Simulation summary

Within HSE06, a sheet of HfZrSe4 [C2/m] (4 layers) is found to have an E_vac − E_VBM of 5.93 eV.
Within optB88-vdW, the (0001) surface of SnO2 [P3221] (6.4 Å film) (remark: doubtful: this method may have relaxed the cell to another structure than the given one) is found to have an E_vac − E_VBM of 7.02 eV. Measurements on SnO2 (P42/mnm) find an ionisation energy of 7.9 eV.
Within rev-vdW-DF2, a 2D form of ordered Hf₀.₅Ti₀.₅S₃ (remark: doubtful) is found to have an E_vac − E_VBM of 5.74 eV.
Within PBE, ordered Ge₀.₅Sn₀.₅O₂(001) [P2₁/c] (5.1 Å film) is found to have an E_vac − E_VBM of 7.37 eV.
A 2D form of GaS [P6̄m2] (2 layers) was studied in PBE+D3(BJ), where its E_vac − E_VBM equals 5.98 eV. Experiment gives GaS (P63/mmc) an ionisation energy of 6.5 eV.
Within r2SCAN, ZrO₂(100) [Pca2₁] (5.3 Å film) is found to have an E_vac − E_VBM of 7.62 eV.
AlSb(110) (17.6 Å film) was studied in HSE06, where its E_vac − E_VBM equals 5.26 eV. In experiments on it, the ionisation energy is 5.22 eV (single crystal, (110) face, 2e+17 carriers per cm³, 300 K, p-type, photoemission threshold).
The (111) surface of diamond cubic Si [Fd-3m] (6.3 Å film, hydrogen-capped) was studied in rSCAN, where its E_vac − E_VBM equals 5.10 eV.
Within PBE+D3(BJ), a 2D form of CdCl₂ [R3̄m] (3 layers) is found to have an E_vac − E_VBM of 7.96 eV.
ordered NaCl₀.₆Br₀.₄(100) [C2/m] (4.5 Å film) was studied in HSE06@PBE, where its E_vac − E_VBM equals 7.42 eV.
A sheet of alpha-TeI [P-1] (1 layer) was studied in PBE+D3(BJ), where its E_vac − E_VBM equals 5.39 eV.
Within PBE, CdMnSeTe(112̄0) [R3m] (6.5 Å film) (remark: not the ground state) is found to have an E_vac − E_VBM of 4.57 eV.
ordered GaAs₀.₅Sb₀.₅(112̄0) [P3m1] (4.2 Å film) was studied in r2SCAN+D3(BJ)-ATM, where its E_vac − E_VBM equals 5.50 eV.
A neutral vacancy on the N sublattice (V_N) in a sheet of AlN (32-atom cell) was studied in optB88-vdW, where its E_vac − E_VBM equals 2.92 eV.
ordered PbS₀.₆Se₀.₂Te₀.₂(112̄0) [R3m] (6.4 Å film) was studied in PBEsol, where its E_vac − E_VBM equals 4.55 eV.
B3 BeTe(110) (13.9 Å film) was studied in PBE, where its E_vac − E_VBM equals 5.20 eV.
Nb₂O₅(010) [Pmmn] (12.9 Å film) was studied in r2SCAN+D3(BJ), where its E_vac − E_VBM equals 6.08 eV. Measurements on Nb2O5 (phase not stated) find an ionisation energy of 7.79 eV.
Within PBE, a 2D form of GeTiO₃ is found to have an E_vac − E_VBM of 5.66 eV.
Within revTPSS, the (100) surface of BaSrHfZrO6 [I-4] (8.8 Å film) is found to have an E_vac − E_VBM of 5.74 eV.
Within HSE06@PBE, a 2D form of YLuCl₆ [C2] (2 layers) is found to have an E_vac − E_VBM of 9.26 eV.
Within PBE, CdInAlO₄(112̄0) [R3m] (6.6 Å film) is found to have an E_vac − E_VBM of 5.97 eV.
A (001) film of HfO2 (about 10 Å thick, with Se for the outermost O) was studied in r2SCAN, where its E_vac − E_VBM equals 6.53 eV.
A 2D form of ordered Hf₀.₅Zr₀.₅SeTe was studied in r2SCAN, where its E_vac − E_VBM equals 5.07 eV.
A 2D form of As₂Se₃ [C2/m] (4 layers) was studied in r2SCAN+D4, where its E_vac − E_VBM equals 5.25 eV.